compound & space group & system & functional & result \\
\hline
titanium sulfide (TiS₃) & P2₁/m & +5.4% shear strain between [100] and [010] & PET-OMat-S+D3(BJ) (machine-learned potential) & strain energy 5.365 meV per atom; σ_shear 1.780 GPa \\
Ba2CuAg3O4 & C2/m & +1.2% biaxial strain in the (001) plane & DFT (r2SCAN) & strain energy 1.388 meV per atom; average of the two in-plane principal stresses (tension taken as positive) 1.184 GPa \\
FeSeO & P21/c & -2.4% biaxial strain in the (100) plane & DFT (r2SCAN) & strain energy 18.49 meV per atom; average of the two in-plane principal stresses (tension taken as positive) -10.57 GPa \\
calcium indium vanadium fluoride (CaInVF₆) & P312 & +2% uniaxial strain along [0001], other dimensions held & PET-OMat-S (machine-learned potential) & strain energy 0.531 meV per atom; uniaxial stress σ (positive in tension) 0.452 GPa \\